Calculated properties

monoclinic ZrO2 (P21/c), Ge on Zr's site next to a vacancy of O, charge -1, spin 1/2, on the O site with 3 Zr at a mean 2.09 Å, about C1 symmetry, nucleus: O with 3 Zr at 2.07 to 2.13 Å, 2.69 Å from the atom with the most spin by HSE06 → ¹⁷O A-tensor eigenvalue of smallest magnitude -23.2 MHz, ¹⁷O HFC principal value A_ii (second largest in magnitude) -23.3 MHz, largest-magnitude principal value of the ¹⁷O hyperfine tensor -33.5 MHz, A_iso^core(¹⁷O) 2.28 MHz
monoclinic HfO2 (P21/c), La on Hf's site next to interstitial Cu, charge +1, spin 1/2, about C1 symmetry, nucleus: O with 1 Cu at 1.92 Å and 3 Hf at 2.13 to 2.21 Å, 1.92 Å from the atom with the most spin by HSE06 → ¹⁷O A-tensor eigenvalue of smallest magnitude -23.6 MHz, ¹⁷O HFC principal value A_ii (second largest in magnitude) -23.9 MHz, largest-magnitude principal value of the ¹⁷O hyperfine tensor -74.4 MHz, A_iso^core(¹⁷O) 13.4 MHz
theta-aluminium oxide, Hf_Al-V_O pair, charge 0, spin 1/2, on the Al site with 6 O at a mean 1.93 Å and the O site with 3 Al at a mean 1.79 Å, about Cs symmetry, nucleus: O with 3 Al at 1.74 to 1.87 Å, 3.34 Å from the atom with the most spin, mean of 2 alike by HSE06 → ¹⁷O A-tensor eigenvalue of smallest magnitude -33.4 MHz, ¹⁷O HFC principal value A_ii (second largest in magnitude) -33.8 MHz, largest-magnitude principal value of the ¹⁷O hyperfine tensor -46.0 MHz, A_iso^core(¹⁷O) 2.55 MHz
ordered Hf0.5Zr0.5O2 (#7), W_Hf-V_O pair, polar orthorhombic phase, Hf and Zr in alternate (001) planes, charge 0, spin 1, on the O site with 2 Hf and 2 Zr at a mean 2.19 Å, about C1 symmetry, nucleus: O with 1 Hf at 2.14 Å, 2 Zr at 2.15 to 2.21 Å and 1 W at 2.17 Å, 2.17 Å from the atom with the most spin by HSE06 → ¹⁷O A-tensor eigenvalue of smallest magnitude 0.55 MHz, ¹⁷O HFC principal value A_ii (second largest in magnitude) 2.43 MHz, largest-magnitude principal value of the ¹⁷O hyperfine tensor 7.19 MHz, A_iso^core(¹⁷O) 0.35 MHz
rutile (titania), Ru_Ti, charge +3, spin 1/2, about Cs symmetry, nucleus: O with 3 Ti at 1.84 to 2.01 Å, 4.6 Å from the atom with the most spin, mean of 4 alike by HSE06 → ¹⁷O A-tensor eigenvalue of smallest magnitude -0.29 MHz, ¹⁷O HFC principal value A_ii (second largest in magnitude) -0.35 MHz, largest-magnitude principal value of the ¹⁷O hyperfine tensor -2.01 MHz, A_iso^core(¹⁷O) 0.34 MHz
zinc(II) oxide, Ag_Zn-Ga_Zn pair, charge +1, spin 1/2, about C1 symmetry, nucleus: O with 3 Zn at 1.93 to 1.99 Å and 1 Ag at 2.08 Å, 2.08 Å from the atom with the most spin by HSE06 → ¹⁷O A-tensor eigenvalue of smallest magnitude 2.31 MHz, ¹⁷O HFC principal value A_ii (second largest in magnitude) 2.50 MHz, largest-magnitude principal value of the ¹⁷O hyperfine tensor -69.1 MHz, A_iso^core(¹⁷O) 20.3 MHz
alpha-quartz silicon dioxide, Hf_Si-S_O pair, charge +3, spin 1/2, about C1 symmetry, nucleus: O with 2 Si at 1.59 to 1.64 Å, 3.89 Å from the atom with the most spin by HSE06 → ¹⁷O A-tensor eigenvalue of smallest magnitude -2.40 MHz, ¹⁷O HFC principal value A_ii (second largest in magnitude) -2.50 MHz, largest-magnitude principal value of the ¹⁷O hyperfine tensor -4.58 MHz, A_iso^core(¹⁷O) 0.38 MHz